Simulation summary

1. P-3m1 hexagonal La₂O₃ (0001) film, free-standing, 6 cation layers, indexed on a 3.9 × 3.9 × 6.1 Å cell, 2×2 cell, bare, doped with 1 Si for La and 1 N for O per 53 Å² cell, dopants in the outermost cation layer: LDA on r2SCAN+rVV10 geometries (remark: the same calculation in r2SCAN+rVV10 missed its lab check; includes a lasting rearrangement of the host) silicon segregation energy ΔE_seg (zero at the film center, negative = more stable) -1.832 eV per Si